Computed values

diamond cubic silicon, C_Si–Zn_Si center, charge 0, spin 1, about C3v symmetry, nucleus: Si with 3 Si at 2.35 Å and 1 Zn at 2.55 Å, with the most spin, mean of 3 alike
functional: HSE06
net spin on the atom (in its Voronoi cell): 0.273 electrons
net s spin on the atom (in its PAW sphere): 0.015 electrons
net p spin on the atom (in its PAW sphere): 0.106 electrons
net d spin on the atom (in its PAW sphere): 0.003 electrons